Calculated properties

Ca2Cu4Si3P (#99) / DFT (r2SCAN) (remark: metallic, and in good metals electrons carry most of the heat) / bulk modulus divided by modulus of rigidity 1.55 / longitudinal acoustic velocity 6.33 km/s / shear-wave speed cs 3.72 km/s / Debye-averaged speed of sound 4.13 km/s / Debye temperature θD 489 K / minimum phonon thermal conductivity 1.2 W/m·K
FeNi4Pd (C2/m) / DFT (r2SCAN) (remark: metallic, and in good metals electrons carry most of the heat) / bulk modulus divided by modulus of rigidity 2.25 / longitudinal acoustic velocity 5.85 km/s / shear-wave speed cs 3.09 km/s / Debye-averaged speed of sound 3.45 km/s / Debye temperature θD 455 K / minimum phonon thermal conductivity 1.3 W/m·K
Ag2SnSe2S (#36) / r²SCAN+rVV10 / bulk modulus divided by modulus of rigidity 4.31 / longitudinal acoustic velocity 3.34 km/s / shear-wave speed cs 1.41 km/s / Debye-averaged speed of sound 1.59 km/s / Debye temperature θD 160 K / minimum phonon thermal conductivity 0.39 W/m·K
CuInHfSe3 (#63) / DFT (r2SCAN) / bulk modulus divided by modulus of rigidity 1.76 / longitudinal acoustic velocity 3.14 km/s / shear-wave speed cs 1.79 km/s / Debye-averaged speed of sound 1.98 km/s / Debye temperature θD 207 K / minimum phonon thermal conductivity 0.46 W/m·K
Zn3TeSe2 (Cc) / r²SCAN+rVV10 / bulk modulus divided by modulus of rigidity 2.20 / longitudinal acoustic velocity 4.25 km/s / shear-wave speed cs 2.26 km/s / Debye-averaged speed of sound 2.53 km/s / Debye temperature θD 260 K / minimum phonon thermal conductivity 0.58 W/m·K
MgZrGaAl (#47) / DFT (r2SCAN) (remark: metallic, and in good metals electrons carry most of the heat) / bulk modulus divided by modulus of rigidity 1.28 / longitudinal acoustic velocity 6.21 km/s / shear-wave speed cs 3.84 km/s / Debye-averaged speed of sound 4.23 km/s / Debye temperature θD 481 K / minimum phonon thermal conductivity 1.1 W/m·K
Tl2SrCr2O8 (#166) / DFT (r2SCAN) / bulk modulus divided by modulus of rigidity 5.17 / longitudinal acoustic velocity 2.92 km/s / shear-wave speed cs 1.14 km/s / Debye-averaged speed of sound 1.30 km/s / Debye temperature θD 154 K / minimum phonon thermal conductivity 0.46 W/m·K
Y4MgAgZn2 (#166) / DFT (r2SCAN) (remark: metallic, and in good metals electrons carry most of the heat) / bulk modulus divided by modulus of rigidity 1.93 / longitudinal acoustic velocity 4.36 km/s / shear-wave speed cs 2.41 km/s / Debye-averaged speed of sound 2.69 km/s / Debye temperature θD 278 K / minimum phonon thermal conductivity 0.61 W/m·K
Mn4InGeC2 (#187) / DFT (r2SCAN) (remark: metallic, and in good metals electrons carry most of the heat) / bulk modulus divided by modulus of rigidity 1.52 / longitudinal acoustic velocity 5.93 km/s / shear-wave speed cs 3.51 km/s / Debye-averaged speed of sound 3.89 km/s / Debye temperature θD 504 K / minimum phonon thermal conductivity 1.4 W/m·K
antiperovskite Ce3AlN (#221) / DFT (r2SCAN) (remark: metallic, and in good metals electrons carry most of the heat) / bulk modulus divided by modulus of rigidity 1.00 / longitudinal acoustic velocity 4.14 km/s / shear-wave speed cs 2.71 km/s / Debye-averaged speed of sound 2.97 km/s / Debye temperature θD 308 K / minimum phonon thermal conductivity 0.64 W/m·K
SrPd3Sn2 (#191) / DFT (r2SCAN) (remark: metallic, and in good metals electrons carry most of the heat) / bulk modulus divided by modulus of rigidity 2.43 / longitudinal acoustic velocity 4.19 km/s / shear-wave speed cs 2.16 km/s / Debye-averaged speed of sound 2.42 km/s / Debye temperature θD 259 K / minimum phonon thermal conductivity 0.61 W/m·K
CaY2CBi (#123) / DFT (r2SCAN) (remark: metallic, and in good metals electrons carry most of the heat) / bulk modulus divided by modulus of rigidity 1.31 / longitudinal acoustic velocity 4.80 km/s / shear-wave speed cs 2.95 km/s / Debye-averaged speed of sound 3.26 km/s / Debye temperature θD 335 K / minimum phonon thermal conductivity 0.71 W/m·K
La4Ga3Al (#25) / DFT (r2SCAN) (remark: metallic, and in good metals electrons carry most of the heat) / bulk modulus divided by modulus of rigidity 2.21 / longitudinal acoustic velocity 3.61 km/s / shear-wave speed cs 1.92 km/s / Debye-averaged speed of sound 2.14 km/s / Debye temperature θD 209 K / minimum phonon thermal conductivity 0.44 W/m·K
Ba4Hf3S10 (#139) / r²SCAN+rVV10 / bulk modulus divided by modulus of rigidity 1.85 / longitudinal acoustic velocity 4.83 km/s / shear-wave speed cs 2.70 km/s / Debye-averaged speed of sound 3.01 km/s / Debye temperature θD 304 K / minimum phonon thermal conductivity 0.65 W/m·K
C9H10O2 (#4) / r²SCAN+rVV10 / bulk modulus divided by modulus of rigidity 2.22 / longitudinal acoustic velocity 3.83 km/s / shear-wave speed cs 2.03 km/s / Debye-averaged speed of sound 2.27 km/s / Debye temperature θD 328 K / minimum phonon thermal conductivity 1.0 W/m·K
LaY2Se3 (Immm) / r²SCAN+rVV10 (remark: metallic, and in good metals electrons carry most of the heat) / bulk modulus divided by modulus of rigidity 2.33 / longitudinal acoustic velocity 4.63 km/s / shear-wave speed cs 2.42 km/s / Debye-averaged speed of sound 2.70 km/s / Debye temperature θD 275 K / minimum phonon thermal conductivity 0.61 W/m·K
SrLa2Rh4As4 (#47) / DFT (r2SCAN) (remark: metallic, and in good metals electrons carry most of the heat) / bulk modulus divided by modulus of rigidity 2.16 / longitudinal acoustic velocity 4.57 km/s / shear-wave speed cs 2.45 km/s / Debye-averaged speed of sound 2.73 km/s / Debye temperature θD 297 K / minimum phonon thermal conductivity 0.70 W/m·K
Ta2P (#58) / DFT (r2SCAN) (remark: metallic, and in good metals electrons carry most of the heat) / bulk modulus divided by modulus of rigidity 1.97 / longitudinal acoustic velocity 5.33 km/s / shear-wave speed cs 2.93 km/s / Debye-averaged speed of sound 3.27 km/s / Debye temperature θD 388 K / minimum phonon thermal conductivity 0.99 W/m·K
TiNb (#11) / DFT (r2SCAN) (remark: metallic, and in good metals electrons carry most of the heat) / bulk modulus divided by modulus of rigidity 4.45 / longitudinal acoustic velocity 4.95 km/s / shear-wave speed cs 2.06 km/s / Debye-averaged speed of sound 2.33 km/s / Debye temperature θD 267 K / minimum phonon thermal conductivity 0.75 W/m·K; vs measured: Ti0.5Nb0.5 (alloy, Im-3m): Debye temperature 236 K (calorimetric, low-temperature specific heat)
NiAuZn (Cm) / DFT (r2SCAN) (remark: metallic, and in good metals electrons carry most of the heat) / bulk modulus divided by modulus of rigidity 3.13 / longitudinal acoustic velocity 4.17 km/s / shear-wave speed cs 1.97 km/s / Debye-averaged speed of sound 2.22 km/s / Debye temperature θD 276 K / minimum phonon thermal conductivity 0.79 W/m·K
Ca3MnNi8 (#160) / DFT (r2SCAN) (remark: metallic, and in good metals electrons carry most of the heat) / bulk modulus divided by modulus of rigidity 2.37 / longitudinal acoustic velocity 5.30 km/s / shear-wave speed cs 2.76 km/s / Debye-averaged speed of sound 3.08 km/s / Debye temperature θD 378 K / minimum phonon thermal conductivity 1.0 W/m·K
YAuGa3 (#107) / DFT (r2SCAN) (remark: metallic, and in good metals electrons carry most of the heat) / bulk modulus divided by modulus of rigidity 2.48 / longitudinal acoustic velocity 4.18 km/s / shear-wave speed cs 2.14 km/s / Debye-averaged speed of sound 2.40 km/s / Debye temperature θD 267 K / minimum phonon thermal conductivity 0.66 W/m·K
Y3MgAg2 (#123) / DFT (r2SCAN) (remark: metallic, and in good metals electrons carry most of the heat) / bulk modulus divided by modulus of rigidity 2.26 / longitudinal acoustic velocity 4.02 km/s / shear-wave speed cs 2.12 km/s / Debye-averaged speed of sound 2.37 km/s / Debye temperature θD 241 K / minimum phonon thermal conductivity 0.54 W/m·K
V2Ru (#139) / DFT (r2SCAN) (remark: metallic, and in good metals electrons carry most of the heat) / bulk modulus divided by modulus of rigidity 2.23 / longitudinal acoustic velocity 6.89 km/s / shear-wave speed cs 3.65 km/s / Debye-averaged speed of sound 4.08 km/s / Debye temperature θD 514 K / minimum phonon thermal conductivity 1.4 W/m·K
SrCa2Ga3 (#65) / DFT (r2SCAN) (remark: metallic, and in good metals electrons carry most of the heat) / bulk modulus divided by modulus of rigidity 1.55 / longitudinal acoustic velocity 4.21 km/s / shear-wave speed cs 2.48 km/s / Debye-averaged speed of sound 2.75 km/s / Debye temperature θD 277 K / minimum phonon thermal conductivity 0.58 W/m·K
K2MnP2S6 (#14) / r²SCAN+rVV10 / bulk modulus divided by modulus of rigidity 1.90 / longitudinal acoustic velocity 3.94 km/s / shear-wave speed cs 2.19 km/s / Debye-averaged speed of sound 2.44 km/s / Debye temperature θD 252 K / minimum phonon thermal conductivity 0.56 W/m·K
Zn3MoN4 (Pmn21) / DFT (r2SCAN) / bulk modulus divided by modulus of rigidity 2.50 / longitudinal acoustic velocity 6.42 km/s / shear-wave speed cs 3.28 km/s / Debye-averaged speed of sound 3.67 km/s / Debye temperature θD 476 K / minimum phonon thermal conductivity 1.4 W/m·K
ZrCrAl5 (#123) / DFT (r2SCAN) (remark: metallic, and in good metals electrons carry most of the heat) / bulk modulus divided by modulus of rigidity 1.49 / longitudinal acoustic velocity 6.98 km/s / shear-wave speed cs 4.15 km/s / Debye-averaged speed of sound 4.60 km/s / Debye temperature θD 530 K / minimum phonon thermal conductivity 1.3 W/m·K
WCrP2 (#26) / DFT (r2SCAN) (remark: metallic, and in good metals electrons carry most of the heat) / bulk modulus divided by modulus of rigidity 1.20 / longitudinal acoustic velocity 5.90 km/s / shear-wave speed cs 3.71 km/s / Debye-averaged speed of sound 4.08 km/s / Debye temperature θD 507 K / minimum phonon thermal conductivity 1.3 W/m·K
AuInSb2 (#10) / r²SCAN+rVV10 (remark: metallic, and in good metals electrons carry most of the heat) / bulk modulus divided by modulus of rigidity 3.13 / longitudinal acoustic velocity 2.73 km/s / shear-wave speed cs 1.30 km/s / Debye-averaged speed of sound 1.46 km/s / Debye temperature θD 146 K / minimum phonon thermal conductivity 0.34 W/m·K
RhZn8 (#139) / DFT (r2SCAN) (remark: metallic, and in good metals electrons carry most of the heat) / bulk modulus divided by modulus of rigidity 3.26 / longitudinal acoustic velocity 4.41 km/s / shear-wave speed cs 2.06 km/s / Debye-averaged speed of sound 2.32 km/s / Debye temperature θD 288 K / minimum phonon thermal conductivity 0.83 W/m·K
Y2RuZnC (#123) / DFT (r2SCAN) (remark: metallic, and in good metals electrons carry most of the heat) / bulk modulus divided by modulus of rigidity 1.75 / longitudinal acoustic velocity 5.74 km/s / shear-wave speed cs 3.27 km/s / Debye-averaged speed of sound 3.64 km/s / Debye temperature θD 406 K / minimum phonon thermal conductivity 0.96 W/m·K